Computed values

With r2SCAN, we obtain for O4TiV (space group #119) (Imm2 starting structure) (remark: doubtful: it includes the strain energy of another functional's geometry) a ΔE relative to Pmc21 of -9.13 meV atom⁻¹.

With PBEsol, we obtain for MgZnO2 (space group R-3m) (remark: doubtful: it includes the strain energy of another functional's geometry) a ΔE relative to Pmc21 of -59.23 meV atom⁻¹.